optB88-vdW run on rhombohedral bismuth(III) telluride, S at the Te position (STe) (3-fold site), site fraction 1/21 finished: substitutional energy = -0.21 eV
BEEF-vdW run on Sc-Ru-Cu-Ga compound Sc₄RuCu₂Ga (space group R3̄m), Ge at the Ga position (GeGa), site fraction 1/4 finished: substitutional energy = -0.35 eV
optPBE-vdW run on calcium magnesium germanide (Ca₃Mg₄Ge₄) (space group C2/m), Al at the Ge position (AlGe) (6-fold site), site fraction 1/12 (remark: doubtful: it includes the strain energy of another functional's geometry) finished: substitutional energy = 1.06 eV
r2SCAN run on La-Zn-Al compound LaZn₂Al₂ (space group I4/mmm), Ga at the Al position (GaAl), site fraction 1/10 finished: substitutional energy = -0.09 eV